DFT results

compound & space group & system & theory & remark & result \\
\hline
the gas-phase ion-pair formation e⁻ + GeCl2(C2H4) → GeCl2⁻ + C2H4⁺ + e⁻ & - & - & B2GP-PLYP-D3(BJ)//ωB97X-D3(BJ) & not checked against measurements & thermochemical onset at 0 K 9.14 eV \\
Pd2B & #58 & - & RPBE & not checked against measurements & a-axis ρ₀λ figure of merit in the constant-mean-free-path approximation 12.9 ×10⁻¹⁶ Ω m²; b-axis ρ₀λ figure of merit in the constant-mean-free-path approximation 7.74 ×10⁻¹⁶ Ω m²; product of bulk resistivity and electron mean free path for current along c, with constant mean free path 22.3 ×10⁻¹⁶ Ω m²; product of bulk resistivity and electron mean free path, averaged over current directions, with constant mean free path 11.9 ×10⁻¹⁶ Ω m² \\
HfO2 in the orthorhombic Pbcn structure with 6.25% La and 3.12% W substitution on the cation sublattice & - & fully relaxed, single Hf29La2WO64 SQS & GGA-PBEsol & not checked against measurements & pseudocubic lattice parameter, shortest axis 4.976 Å; middle pseudocubic lattice parameter 5.189 Å; longest cell edge in the pseudocubic setting 5.661 Å \\
[VO(O2)2(H2O)]⁻(aq) & - & roughly pentagonal pyramidal, singlet, ligand bound by 4 O; ligand, in any protonation state: peroxide & ωB97M-V/SMD//B3LYP-D4 with no outer waters & - & lowest Wiberg bond order from V to the ligand's O 0.67; highest Wiberg bond order from V to the ligand's O 0.72; V–oxo Wiberg bond index 1.89; V–OH2 Wiberg bond index 0.28 \\
interstitial F at the metastable form of the coincidence interface of Al-terminated θ-CuAl2(001) with N-terminated WC-type TaN(0001) & - & one solute per 1.08 nm² of interface, lattice-matched at 3:15 surface cells with a 15° twist, mismatch strain of 0.1% and -3.7% taken up by TaN & RPBE & the same calculation in r2SCAN missed its lab check; an idealized interface, with no sites tried inside the TaN; the clean interface may be only metastable; a lower structure may exist; the fracture surfaces are metastable; a lower, rearranged form on a fracture surface isn't counted; the conductor would break within itself first & Δ(2γ_int) per solute atom in the Rice-Wang model, solute on the TaN fracture surface (negative = embrittling) -1.72 eV \\
N2O adsorption on Si(100)-2×1 with a single Cl on each atom of every dimer & - & intact molecule, surface coverage 0.85 nm^-2 & ωB97M-V//r²SCAN+rVV10 & not checked against measurements; at best metastable, as a reacted form is lower in r2SCAN+rVV10 & ΔE_ads (negative means binding) -0.16 eV \\
pair of bare Cu(111) and, as its reference, amorphous SiO2 with 4.1 OH/nm² & - & initial uptake of (cyclopentadienyl)tris(dimethylamido)hafnium after the inhibitor butanethiol (100 Pa; a full layer wherever it stays), p_precursor = 10 Pa & transition-state theory on optB88-vdW//r²SCAN+rVV10 (no better than guessing on published processes) & r2SCAN+rVV10 missed its lab check on sticking probabilities; first steps on ideal surfaces, not a film's selectivity; one patch of a glass that a learned potential made; the slab has a lower form; this approach missed its lab check on selectivity; uptake on Cu(111) is rough & log10(R_Cu(111)/R_SiO2) for uptake at 150 °C -30.5; log10(R_Cu(111)/R_SiO2) for uptake at 250 °C -26.5 \\
decomposition of SiH2Cl2* to SiH2Cl* + Cl* over silicon-terminated NbSi2(10-12) with preadsorbed iodine (5.2 atoms/nm²) & - & A = 1.53 nm² & optB88-vdW//rev-vdW-DF2 & not checked against measurements; the surface itself rearranges & reaction energy for separately adsorbed reactants and products -0.59 eV \\
InGaZnO4 (R3m) with [F_O] = 7.7×10²⁰ cm⁻³ (1.56% of all O sites) & - & crystal with Ga and Zn in separate layers, periodic array of neutral dopants, site beside 1 Ga and 3 Zn, at the undoped r2SCAN lattice, a competing form, moved to the site beside 1 Ga and 3 In, site symmetry 3m & r2SCAN meta-GGA & not checked against measurements & energy above the ground-state defect configuration with 3m site symmetry 0.13 eV; mean bond distance between the fluorine atom and its first neighbours 2.276 Å; shortest nearest-neighbour bond length at the fluorine atom 2.209 Å; maximum nearest-neighbour distance of F 2.298 Å; off-site displacement of the fluorine atom 0.03 Å \\
Co(acac)2/purge/SiHCl3/purge/H2/purge thermal ALD cycle for CoSi on CoSi(100) (Co/Si termination) & - & doses: 10 Pa for 2 s then 100 Pa for 10 s then 100 Pa for 10 s, with 5 s purges, acac: acetylacetonate & a mean-field microkinetic model on RPBE//rev-vdW-DF2 (worse than guessing on published processes) & this model missed its lab check; growth from the precursor alone may be false; the model has no sink for the precursor's carbon, so any that stays limits growth; some by-products' volatility is assumed; etching; that may be false, as this functional puts deposition too far uphill; etching may be this functional's error & net areal density of Co atoms added per cycle at 400 °C -2.2 atoms/nm²; net areal density of Si atoms added per cycle at 400 °C -2.2 atoms/nm² \\
Si dangling bond with three Si back-bonds near the SiO2/Si0.75Ge0.25(001) interface, the Si0.75Ge0.25 strained to Si & - & 0.8 Å into the Si0.75Ge0.25 from interface 2, total charge 0, reaction: Si-F + H2O → Si-OH + HF & r²SCAN + harmonic transition-state theory & one path at one site in one model; may include a change elsewhere in the stack; only H's modes are counted, with one too many at the saddle; no tunnelling; not checked against measurements & forward-rate isotope ratio, H over D, at T = 125 °C 1.3; forward-rate isotope ratio, H over D, at T = 400 °C 1.2; KIE (k_H/k_D) of the reverse reaction at 125 °C 0.8; KIE (k_H/k_D) of the reverse reaction at 400 °C 0.9 \\
CoCp(CO)2 adsorbed on hydroxylated monoclinic HfO2(-111), with 2.3 terminal OH and 2.3 bridging OH per nm² & - & coverage 0.76 per nm², intact & r²SCAN+rVV10 & a bond of the surface opens & deformation energy of the substrate 2.68 eV; deformation energy of the adsorbate 1.85 eV; interaction energy between the deformed adsorbate and the deformed surface -5.63 eV; nonlocal correlation contribution to the adsorption energy (dispersion) -0.66 eV \\
CdF2(111) facet & - & reaction Cd(hfac)* + F* + Hhfac(g) → Cd(hfac)2* + HF(g) at a top Cd atom (originally bonded to 7 F), cell area 1.50 nm² & rev-vdW-DF2//r²SCAN+rVV10 & not checked against measurements & reaction energy of the ligand's uptake 0.03 eV \\
an extra Si atom in amorphous Ru70Ta30 & - & relaxed from the largest voids, mean over sites & PBEsol on r²SCAN geometries & not checked against measurements; a learned potential made the glass; other atoms move most in some hops & E_sol(TS) of the lowest-barrier hop, ref. bulk Si -0.31 eV \\
Re solute at the Σ19 (116)/[1-10] symmetrical tilt grain boundary of bcc Mo & - & 0.61 nm² per solute atom & GGA-PBEsol & only its sign in r2SCAN was checked against measurements & Δ(2γ_int) per solute atom in the Rice-Wang model, solute in the as-cleaved position (negative = embrittling) 0.61 eV \\
low-density non-crystalline InGaZnO4 (mass density 5.53 g/cm³) & - & Zn atom (bonded to 4 O; 3.75 Å from the defect) at an O vacancy holding one H (charge -1; as H on metal; the missing O was bonded to 2 In and 1 Ga; nearest metals In at 1.9 Å, Ga at 1.9 Å, In at 2.1 Å, Zn at 3.9 Å and Zn at 3.9 Å) & r2SCAN meta-GGA & such values missed their lab check; a learned potential made the glass; metals trap two of the electrons, and in HSE06 such forms are almost never as stable as charge +1 & zinc-67 quadrupolar coupling C_Q -26.3 MHz; electric-field-gradient (EFG) asymmetry η 0.17 \\